Crystal & Space group & Case & Theory & Remark & Computed bandgap energy [eV] \\
\hline
HgSm4S2 & Cmcm & - & r²SCAN+rVV10 & 4f levels left out & 0.0 \\
CdBaS2 & Pnma & NSP calculation & r²SCAN+rVV10 & - & 2.1 \\